DFT results

Calculations on K3Zn2F7 [I4/mmm, #139] with r²SCAN+rVV10 yield a G-modulus of 29 GPa and a Young modulus of 76 GPa. With r²SCAN, we obtain for ScMoTcRu [F-43m, #216] a G-modulus of 102 GPa and a Young modulus of 265 GPa. Calculations on Cs2AuBrCl6 [C2/m, #12] with r²SCAN+rVV10 yield a G-modulus of 4 GPa and a Young modulus of 11 GPa. Calculations on HfZrNi2 [Pmma] with r²SCAN yield a G-modulus of 39 GPa and a Young modulus of 107 GPa. With r²SCAN, we obtain for Rb2NbF6 [P-3m1] a G-modulus of 15 GPa and a Young modulus of 38 GPa. Calculations on LaAgOTe [P4/nmm] with r²SCAN+rVV10 yield a G-modulus of 35 GPa and a Young modulus of 90 GPa. Calculations on Mn2Cu4InSn [P4/mmm, #123] with r²SCAN yield a G-modulus of 34 GPa and a Young modulus of 94 GPa. Calculations on MnCo2Zn [Fm-3m] with r²SCAN yield a G-modulus of 83 GPa and a Young modulus of 210 GPa. Calculations on WCr2MnB4 [Imm2, #44] (spin-paired calculation) with GGA-PBE yield a G-modulus of 174 GPa and a Young modulus of 440 GPa. With r²SCAN, we obtain for Rh4PbBiSb2 [Pm, #6] (spin-paired calculation) a G-modulus of 47 GPa and a Young modulus of 124 GPa. With r²SCAN, we obtain for lithium hexafluorogermanate [P-31m, #162] a G-modulus of 46 GPa and a Young modulus of 114 GPa. Calculations on Li2Cd2Se3 [P-4m2] (no spin) with r²SCAN yield a G-modulus of 19 GPa and a Young modulus of 49 GPa. With r²SCAN, we obtain for Pd3TlH [Pm-3m] a G-modulus of 51 GPa and a Young modulus of 137 GPa. With r²SCAN, we obtain for SrCa(CO3)2 [P21/m, #11] a G-modulus of 21 GPa and a Young modulus of 58 GPa. Calculations on GdOs2Si2 [I4/mmm, #139] with r²SCAN yield a G-modulus of 91 GPa and a Young modulus of 231 GPa. With r²SCAN+U, we obtain for Co2PtO5 [C2/c, #15] a G-modulus of 79 GPa and a Young modulus of 210 GPa. With r²SCAN, we obtain for VRuRhZn [P4/nmm] a G-modulus of 108 GPa and a Young modulus of 282 GPa. With GGA-PBE, we obtain for ReB [P-6m2, #187] a G-modulus of 232 GPa and a Young modulus of 569 GPa. With r²SCAN+rVV10, we obtain for CsPbBr2Cl [Pnma, #62] a G-modulus of 8 GPa and a Young modulus of 20 GPa. With r²SCAN, we obtain for molybdenum monoboride [I41/amd, #141] a G-modulus of 216.9 GPa and a Young modulus of 532 GPa. In the lab, it shows a Young's modulus of 345 GPa (α, 298 K). With GGA-PBE, we obtain for Mg3NF3 [Pm-3m, #221] a G-modulus of 80 GPa and a Young modulus of 192 GPa. With r²SCAN, we obtain for cubic perovskite lanthanum titanium trioxide a G-modulus of 71 GPa and a Young modulus of 190 GPa. With r²SCAN, we obtain for GdRhBi [P63mc, #186] a G-modulus of 28 GPa and a Young modulus of 77 GPa. Calculations on NaMgF3 [Cmcm] with r²SCAN yield a G-modulus of 38.6 GPa and a Young modulus of 98 GPa. Experimentally, NaMgF3 (perovskite, Pnma) has a shear modulus of 46.7 GPa (298 K, Voigt-Reuss-Hill average). Calculations on Cs2As3 [Fmmm, #69] with r²SCAN+rVV10 yield a G-modulus of 5 GPa and a Young modulus of 15 GPa. Calculations on Mg6O6S [P2, #3] with r²SCAN+rVV10 yield a G-modulus of 54.3 GPa and a Young modulus of 135 GPa. Calculations on Pt3Cu6Zn9P2 [Amm2, #38] with r²SCAN yield a G-modulus of 30 GPa and a Young modulus of 84 GPa. Calculations on cubic Rb3Bi [Fm-3m, #225] with r²SCAN+rVV10 yield a G-modulus of 7 GPa and a Young modulus of 17 GPa. Calculations on UReB3 [P63/mmc] with r²SCAN yield a G-modulus of 196 GPa and a Young modulus of 468 GPa. With GGA-PBE, we obtain for Na3(OH)2Br [P21/m, #11] a G-modulus of 3.3 GPa. Calculations on Nd4O4Se3 [Amm2, #38] with r²SCAN+rVV10 yield a G-modulus of 33 GPa and a Young modulus of 89 GPa. Calculations on MgZrCu2 [Fm-3m, #225] with GGA-PBE yield a G-modulus of 47.5 GPa and a Young modulus of 123 GPa.